SiF4 adsorbed on amorphous Al2O3 with 7.2 F per nm², coverage 0.90 per nm², intact / RPBE-D3//r²SCAN+rVV10 (remark: not checked against measurements; one small patch, and a learned potential made the glass; the surface is metastable, as it has a lower form; at best metastable, as a reacted form is lower in r2SCAN+rVV10; a bond of the surface opens) / adsorption energy (negative if bound) -0.65 eV
amorphous In-Zn oxide (In:Zn = 2:1), O atom (bonded to 4 In; 1.65 Å from the defect) at an O vacancy (charge +2; the missing O was bonded to 4 In; nearest metals In at 2.0 Å, In at 2.1 Å, In at 2.3 Å, In at 2.6 Å and In at 3.4 Å) / HSE06 on r²SCAN geometries (remark: such values missed their lab check; a learned potential made the glass) / quadrupole coupling C_Q of ¹⁷O 2.61 MHz
tetragonal (P42/nmc) HfO2 with Al on 6.25% of the cation sites and compensating vacancies on 1.56% of the O sites, clamped to the polar phase's (001) plane at +3% biaxial strain, in its own lowest orientation, one quasi-random Hf30Al2O63 cell / r²SCAN+rVV10 (remark: this method missed its lab check; the tetragonal cell is distorted, and is tetragonal only on average) / energy relative to the monoclinic film 112.0 meV per formula unit
a-InGaZnO4 obtained at a quenching rate of 270 K ps⁻¹, O atom (bonded to 2 Ga and 1 Zn; 3.58 Å from the defect) at an O vacancy (charge +2; the missing O was bonded to 3 In and 1 Zn; nearest metals In at 1.8 Å, Zn at 2.2 Å, In at 2.4 Å, In at 2.6 Å and Zn at 3.3 Å) / DFT-r2SCAN (remark: such values missed their lab check; a learned potential made the glass; includes a lasting rearrangement of the glass) / quadrupole coupling C_Q of ¹⁷O 5.03 MHz / field-gradient asymmetry η 0.79
ML-MoS2 with a substitutional F density of 5.7 nm⁻² on S sites, removal of one surface atom as MoF6(g), 1.40 nm² cell / RPBE//r²SCAN+rVV10 (remark: not checked against measurements; a rebuilt layer, which a real surface needn't reach; an upper bound; its electronic state is in doubt) / removal energy (at the easiest site found, with any ligands taken from the surface) 9.56 eV
otherwise uncovered Si0.5Ge0.5(001)-2×1, commensurate with the silicon lattice at −2.0% strain, reaction SiH2Cl* → SiHCl* + H* (decomposition of an adsorbed fragment; the group's H moves to a surface Si atom that is two bonds from its site, and its Si atom bonds to a surface Ge atom that is two bonds from its site) at the two atoms of one dimer (Si-SiH2Cl and Si-Cl), 2.36 nm² cell / rev-vdW-DF2//r²SCAN+rVV10 (remark: r2SCAN+rVV10 missed its lab check on barriers; a state with two lone dangling bonds may have a lower, spin-polarized form; one random arrangement of the alloy; the saddle may be that of another motion) / activation barrier 0.62 eV / reverse barrier 0.59 eV
(0001) plane of low quartz (α-SiO2) with a silanol number of 9.7 OH/nm² (all geminal), ordered monolayer of the silanetriol C11H24O3Si (O-H* + R-Si(OH)3 → O-Si(OH)2R* + H2O, R = undec-10-enyl), 3.25 molecules per nm², 2 per cell / r²SCAN+rVV10 on rev-vdW-DF2 geometries (remark: not checked against measurements; the silanes aren't cross-linked; includes a rearrangement of the surface) / reaction energy per molecule (from the uncoated surface and the gas, negative if favourable) -1.16 eV
reaction 2 Al(CH3)3(g) + MoO2I2(g) → Mo(s) + 2 AlI(g) + 2 CO(g) + H2(g) + 4 CH4(g) / RPBE//rev-vdW-DF2 (remark: this method missed its lab check, putting depositions too far uphill) / electronic reaction energy 2.86 eV / reaction free energy with each gas at 1 bar (200 °C) -0.75 eV / reaction free energy with each gas at 1 bar (300 °C) -1.43 eV / reaction free energy with each gas at 1 bar (400 °C) -2.11 eV
free-standing (110)-oriented film of polar orthorhombic HfO2 (Pmn21, 5 cation layers thick), indexed on a 3.4 × 5.1 × 3.8 Å cell, with 1 HF taken up on each face per 47 Å² cell / r²SCAN+rVV10 (remark: not checked against measurements) / mean bond length in cation layer 1 (counted from the surface, mean of both faces) 2.109 Å / mean bond length in cation layer 2 (counted from the surface, mean of both faces) 2.128 Å / mean bond length in cation layer 3 (counted from the surface, mean of both faces) 2.126 Å
HfO2/SiO2 on Si(001) (model 2), Si atom (bonded to 4 O at 1.61 to 1.64 Å; 2.3 Å into the amorphous SiO2 from the SiO2/HfO2 interface nearest the channel's upper face) in a stack / HSE06 ΔSCF (remark: atoms' shifts narrowly missed their lab check; one small model of the interface; the frozen core made Si's shifts 12% too large in test molecules; includes this model's interface dipole) / core-level Si 2p binding-energy shift (relative to the mean line inside the Si) 4.00 eV
Pd2Si (P-62m, hexagonal), isolated [0001] wire in vacuum, 0.96 nm in diameter,, 18 atoms per repeat, as Pd12Si6, 300 K, current along the wire / PBEsol on rescaled r²SCAN geometries (remark: not checked against measurements) / ballistic conductance (Fermi level shifted by -0.2 eV) 5.62 G₀ / ballistic conductance (Fermi level shifted by -0.1 eV) 6.56 G₀ / ballistic conductance (Fermi level shifted by +0.1 eV) 5.25 G₀ / ballistic conductance (Fermi level shifted by +0.2 eV) 5.14 G₀
In-Zn-O in the amorphous phase (In:Zn at. ratio 5:1), O atom (bonded to 3 In and 1 Zn; 2.50 Å from the defect) at an O vacancy (charge +2; the missing O was bonded to 4 In; nearest metals In at 2.1 Å, In at 2.2 Å, In at 2.3 Å, In at 2.3 Å and In at 3.4 Å) / DFT-r2SCAN (remark: such values missed their lab check; a learned potential made the glass; includes a lasting rearrangement of the glass) / quadrupole coupling C_Q of ¹⁷O 2.45 MHz / field-gradient asymmetry η 0.57
elementary step MoO2(NH2)Br* → MoO2(NH)Br* + H* on β-Mo2N(001) (Mo/N termination) / optB88-vdW//rev-vdW-DF2 (remark: the same calculation in rev-vdW-DF2 missed its lab check) / activation barrier from the adsorbed reactant 1.56 eV
amorphous Si3N4 (NH2: 4.3 nm⁻², NH: 4.3 nm⁻²), surface N atom (bonded to 2 Si, and to O of the adsorbate; 1.7 Å below the adsorbate-free surface's top heavy atom) beside intact adsorbed RuO4, coverage 0.86 per nm² / r²SCAN on r²SCAN+rVV10 geometries (remark: one small patch, and a learned potential made the glass; the surface is metastable, as it has a lower form; a bond of the surface opens) / Bader charge of N (ground state) -1.30 e / Bader charge of N (with the core hole, counting its charge) -1.07 e
aqueous-phase scission of the gallium–arsenic bond in Ga(OH)2(H2O)-AsH2 (a molecular model for GaAs) by the OH⁻ ion, 4 further explicit waters, etchant at 1 mol/L, hydrolysis / ωB97M-V/C-PCM//B3LYP-D4 (remark: this method missed its lab check; includes the metal's uptake of water; the metal may hold too few waters) / Gibbs energy of the reactant complex relative to the separated reactants (25 °C) -69.7 kJ/mol / Gibbs energy of the intermediate relative to the separated reactants (with the bond broken and no new group other than water on the metal, 25 °C) 2.6 kJ/mol / Gibbs energy of the second transition state relative to the separated reactants (H transfer, 25 °C) 6.0 kJ/mol / Gibbs energy of the product complex relative to the separated reactants (25 °C) -55.0 kJ/mol
wurtzite Al0.75Sc0.25N with Y on 16.7% of the cation sites, (0001) film at +1% biaxial strain, one quasi-random Al28Sc12Y8N48 cell, uniform polarization reversal through the layered hexagonal structure / DFT-PBEsol (remark: the same calculation in r2SCAN+rVV10 missed its lab check; real films switch at far lower fields) / intrinsic coercive field from the path's steepest slope (forward) 15.1 MV/cm / intrinsic coercive field from the path's steepest slope (backward) 15.7 MV/cm
the reaction 2 Ni(acac)2(g) + SiCl4(g) + 4 H2(g) → Ni2Si(s) + 4 CH3C(O)CHCCH2(g) + 4 HCl(g) + 4 H2O(g), acac: acetylacetonate / ωB97M-V with measured sublimation enthalpies and rev-vdW-DF2's formation energy of the solid (remark: this method missed its lab check) / reaction enthalpy at 298 K 7.23 eV
4H-SiC, vacancy–H complex (V_Si–H_i), 4H polytype, charge 0, spin 3/2, on the hexagonal site of Si, about C3v symmetry, nucleus: C with 4 Si at 1.88 to 1.89 Å, 2.91 Å from the atom with the most spin, mean of 6 alike / DD-PBE0 on HSE06 geometries (remark: a state with opposed spins is lower; not HSE06's ground state) / isotropic ¹³C hyperfine coupling a 5.92 MHz / axial ¹³C hyperfine coupling b (A∥ = a + 2b) 1.73 MHz / net spin on the atom (in its Voronoi cell) 0.046 electrons
(110)-oriented silicon with hydrogen surface termination outside the reaction site, band of the Si-Cl stretch of Cl bonded to Si (mixed with the motion of the slab's own bonds; one mode per cell) at the reacting site after the step SiHCl3(g) → SiHCl2* + Cl* (at two bonded surface atoms (bare Si and bare Si)), 1.3 nm² cell / DFT-PBEsol (remark: the product may have lower forms) / harmonic wavenumber 506 cm-1
TiN(111) with a complete O monolayer at the would-be N positions and 1/3 ML of H bound to O, Mo atom (bonded to H and 5 Cl, and to Ti of the surface) of intact adsorbed MoCl5, coverage 1.08 per nm² / PBEsol ΔSCF on r²SCAN+rVV10 geometries (remark: its lab check passed, but had no case like this; an idealized termination; may be in another magnetic state; its calibration, in a metal, may not carry over; a bond of the surface opens; less sure for a transition metal in a compound) / core-level Mo 3d5/2 binding energy (from the Fermi level, calibrated to one measured line) 228.16 eV
reaction CH2C(N)CHO* + O* → CH2C(N)CO* + OH* on the Cu(111) surface / harmonic transition-state theory on RPBE//rev-vdW-DF2 / log10 of the forward rate constant in s⁻¹ (200 °C, per site at unit coverages) 0.8 / log10 of the forward rate constant in s⁻¹ (300 °C, per site at unit coverages) 3.1 / log10 of the forward rate constant in s⁻¹ (400 °C, per site at unit coverages) 4.8 / log10 of the backward rate constant in s⁻¹ (300 °C, per site at unit coverages) 4.5
gaseous O3, name: ozone / CCSD(T)//ωB97X-D3(BJ) (remark: not checked against measurements; DFT may falsely share the charge between the ion's pieces) / adiabatic ionization energy (the cation is much stretched) 12.37 eV
adsorbed CH3CH2CHC on W(110) / RPBE//rev-vdW-DF2 (remark: the same calculation in rev-vdW-DF2 missed its lab check) / formation energy (against CH4(g) and H2(g)) 3.39 eV
the gas-phase dissociative electron attachment e⁻ + FeI(CO)2 → Fe(CO)2⁻ + I / PBE0-D3(BJ)//ωB97X-D3(BJ) (remark: not checked against measurements; a ground state's spin is unsure) / thermochemical threshold energy at 0 K 2.06 eV
polar orthorhombic (Pca21) HfO2 with V on 3.12% of the cation sites and N on 1.56% of the anion sites, stress-free, one quasi-random Hf31VO63N cell, uniform polarization reversal with the polar and spacer layers swapping roles / DFT (LDA) (remark: the same calculation in r2SCAN+rVV10 missed its lab check; real films switch at far lower fields) / intrinsic coercive field from the path's steepest slope (forward) 19.9 MV/cm / intrinsic coercive field from the path's steepest slope (backward) 18.5 MV/cm
adsorbed CH3C(CH2)C(CH3)CHO on Ru(10-15) / rev-vdW-DF2 / net Bader charge on the adsorbate -0.61 e / work function change on adsorption (one adsorbate per 1.35 nm²) -0.31 eV / highest harmonic wavenumber of the adsorbate 3085 cm-1
atomic H on CH2CHCH2-precovered Rh(111) (3.0 CH2CHCH2/nm²), 1.01 nm² cell / rev-vdW-DF2 / net Bader charge on the adsorbate -0.18 e / work function change on adsorption 0.01 eV / highest harmonic wavenumber of the adsorbate 1087 cm-1
gaseous ReO3Cl, name: chlorotrioxorhenium / binary-encounter-Bethe (BEB) theory on Hartree-Fock orbitals with an ωB97M-V threshold (remark: not checked against measurements; Hartree-Fock's electronic state may differ from DFT's) / peak total electron-impact ionization cross section 9.86 Å² / electron energy at the peak of the ionization cross section 94 eV
β-Ga2O3, Ag substitutional on Ga (Ag_Ga), on the Ga site with 6 O neighbours at a mean 2.00 Å, net spin 0 μB at charge +2 and 1 μB at charge +1 / DFT-HSE06 (remark: such barriers missed their lab check, and real ones can be far lower) / Marcus capture barrier (electron capture at charge +2) 2.28 eV
gas-phase reaction CuCl(C2H4) → CuCl + C2H4 / a collision-limit estimate on CCSD(T)//PBE0-D3(BJ) (remark: not checked against measurements) / log10 of an upper bound on the high-pressure rate constant in s⁻¹ (200 °C) -2.3 / log10 of an upper bound on the high-pressure rate constant in s⁻¹ (300 °C) 1.1 / log10 of an upper bound on the high-pressure rate constant in s⁻¹ (400 °C) 3.5
monoclinic (P21/c) Hf0.5Zr0.5O2 with Sn on 6.25% of the cation sites, stress-free, one quasi-random Hf15Zr15Sn2O64 cell / r²SCAN+rVV10 / mean static permittivity (at fixed strain) 18.3 / lowest principal static permittivity (at fixed strain) 15.0 / middle principal static permittivity (at fixed strain) 19.1 / highest principal static permittivity (at fixed strain) 20.8